HSE06-D3(BJ)//r2SCAN+rVV10 run on amorphous SiO2 with 4.1 OH per nm², reaction O-H* + MgCp2 → O-Mg(C5H5)* + CpH (first ligand exchange), 1.45 nm² cell (remark: not checked against measurements; a ligand has slipped in that state; one patch of a glass that a learned potential made; the reference surface relaxed to a lower form) finished: initial-state adsorption energy ΔE_ads (negative if energetically favourable) = -1.16 eV